First-principles data

amorphous AlOF, ligand transfer F* + Zn(C2H5)2 → C2H5* + ZnF(C2H5), which hands C2H5 to a top Al atom (originally bonded to 4 F and 2 O), 1.39 nm² surface cell | RPBE//r2SCAN+rVV10 (remark: r2SCAN+rVV10 missed its lab check on barriers; one site of one small amorphous model; the starting site has a lower form) | intrinsic activation energy (relative to the adsorbed reactant): 1.32 eV | ΔETS (relative to the separated reactants): 1.89 eV | activation energy of the reverse reaction, measured from the adsorbed products: 0.27 eV
a-InGaZnO (In:Ga:Zn = 10:1:1), In atom (with a share of the trapped electrons; neighbours O at 2.09, 2.20, 2.31 and 2.32 Å; nearest metal In at 2.89 Å; 2.71 Å from the defect) at interstitial H (charge -1; as a hydroxyl; nearest metals Ga at 2.5 Å, In at 2.7 Å, In at 2.9 Å, In at 2.9 Å and In at 2.9 Å) | r2SCAN meta-GGA (remark: not checked against measurements; a learned potential made the glass; metals trap two of the electrons, and in HSE06 such forms are almost never as stable as charge +1; without the cell's charged background, about 0.2 eV higher per unit of positive charge; with the core hole its sign may differ) | initial-state ΔBE(In 1s) vs. the In mean in the defect-free film: 0.22 eV | initial-state ΔBE(In 1s) vs. the same atom without the defect: 0.02 eV
oxidation of the Si–Ge bond in the SiGe cluster model SiH2(GeH3)-GeH3 by H2O2 in aqueous solution, no further explicit waters, etchant at 1 mol/L, one-step oxidation | ωB97M-V/SMD//B3LYP-D4 (remark: this method missed its lab check; the change with temperature is unreliable; ωB97M-V's barriers for Ge and SiGe are far above those from measured etch rates) | maximum Gibbs energy rise from the reactants or any minimum to a later transition state at 80 °C: 171.4 kJ/mol | log10 of the pseudo-first-order Eyring rate constant per bond in s⁻¹ at 80 °C and 1 mol/L etchant: -12.5
bare TiN(100), band of the symmetric C-H stretch of CH3 bonded to Si (3 modes per cell) at the reacting site after the step SiMe3Cl → SiMe3* + Cl*, 1.2 nm² cell | r2SCAN+rVV10 (remark: such values missed their lab check in r2SCAN+rVV10; the product may have lower forms) | ν̃_harm of the band's lowest-wavenumber component: 2959 1/cm | harmonic frequency ω of the band's highest-frequency mode: 2984 1/cm
the reaction MoF6* → MoF5* + F* on Si-terminated Mo3Si(110) precovered with 17.7 Mo per nm², 1.35 nm² cell | harmonic transition-state theory on optB88-vdW//rev-vdW-DF2 (remark: the same calculation in rev-vdW-DF2 missed its lab check on clean surfaces' barriers; it may split as it lands; no saddle, as the path falls straight to the products; may be too fast, as any rise to the separated fragments isn't counted) | log10(k1/s⁻¹), forward step, T = 200 °C: 12.4 | log10(k1/s⁻¹), forward step, T = 300 °C: 12.4 | log10(k1/s⁻¹), forward step, T = 400 °C: 12.4
ordered Hf0.5Zr0.5O2 in Pc, #7, substitutional Sr on the Hf site (SrHf), total spin moment of 2 μB in the +2 charge state and 1 μB in the +1 charge state | r2SCAN meta-GGA (remark: the same atoms are lower as another defect; from an extrapolated curve; such values missed their lab check) | ΔE_rel at q = +2, initial geometry q = +1: 0.86 eV | SHR in charge state +2, from the geometry of charge state +1: 27
amorphous In-Ga-Zn oxide (In:Ga:Zn = 1:3:6), O atom (bonded to 2 Ga and 1 Zn at 1.85 to 1.93 Å), defect-free, quenched sample 5 | HSE06 on r2SCAN geometries (remark: such values missed their lab check; a learned potential made the glass) | oxygen-17 quadrupolar coupling C_Q: 4.55 MHz
Ge(100)-(2×1), with one H on each dimer atom, surface Ge atom (bonded to H and 2 Ge, and to Mo of the adsorbate; 0.1 Å above the adsorbate-free surface's top heavy atom) beside reacted MoO2Cl2 (inserted into a surface Ge-Ge bond), coverage 0.78 per nm² | HSE06 ΔSCF on r2SCAN+rVV10 geometries (remark: its lab check passed, but had no case like this; a 3p hole stands in for the 3d one; other products may be lower) | EB(Ge 3d5/2) (adsorbate-free surface E_vac = 0, calibrated to one experimental line): 33.72 eV | Ge 3d5/2 core-level shift with respect to the substrate line: 0.02 eV